Simulation summary

| Crystal | Functional | Remark | log10 of the forward rate coefficient in s⁻¹ at 200 °C | log10 of the forward rate coefficient in s⁻¹ at 300 °C | log10 of the forward rate coefficient in s⁻¹ at 400 °C | Common logarithm of the rate constant of the back reaction in s⁻¹ per site, at 300 °C and unit coverages |
|---|---|---|---|---|---|---|
| CHCHCCCHO* → CCCHO* + C2H2* on Mo(321) | harmonic transition-state theory on optB88-vdW//rev-vdW-DF2 | the same calculation in rev-vdW-DF2 missed its lab check on barriers | 6.8 | 7.9 | 8.7 | 1.3 |